DFT results

When solid Os(C18H30)(cod) (C18H30 has SMILES CCc1c(CC)c(CC)c(CC)c(CC)c1CC) (molecular crystal, space group P-1, Z = 2 in the primitive cell, hypothetical structure based on the Ru analogue) is calculated with rev-vdW-DF2 (remark: this method missed its lab check on differences between like compounds; this functional's sublimation energies depend on the pseudopotentials), the energy of sublimation in the static-lattice approximation is 151.5 kJ/mol, the sublimation enthalpy at 298 K from the static energy with a −2RT correction is 146.5 kJ/mol, the energy required to separate the crystal into isolated molecules frozen at their crystal geometry is 158.0 kJ/mol and the energy of the gas-phase optimised molecule relative to the isolated molecule in its crystal conformation is -6.6 kJ/mol.
When an isolated Re adatom on Mo(110) is calculated with transition-state theory on r²SCAN+rVV10 (remark: this method missed its lab check on barriers), the per-path rate constant for hopping in the lowest-barrier direction at 25 °C is 0.074 s⁻¹, the per-path rate constant for hopping in the lowest-barrier direction at 100 °C is 35 s⁻¹, the per-path rate constant for hopping in the lowest-barrier direction at 250 °C is 38000 s⁻¹ and the per-path rate constant for hopping in the lowest-barrier direction at 400 °C is 1.9e+06 s⁻¹.
We ran DD-PBE0 on HSE06 geometries on a Sb–Te defect pair (Sb_Si–Te_Si) in c-Si (charge 0, spin 1/2, about C3v symmetry, nucleus: Si with 4 Si at 2.35 to 2.36 Å, 5.72 Å from the atom with the most spin, mean of 6 alike) (remark: the cell is far too small for this state) and found that its ∫(ρ↑ − ρ↓) dV over the atom's Voronoi cell is 0.006 electrons.
We ran r2SCAN on Mn at an Al site of the [-111] Σ7 (321) symmetric tilt grain boundary in NiAl with the CsCl structure (one segregated atom for every 0.92 nm² of boundary) (remark: not checked against measurements) and found that its segregation energy at the most stable site, relative to a substitutional site in bulk NiAl (negative = favorable segregation) is -0.22 eV.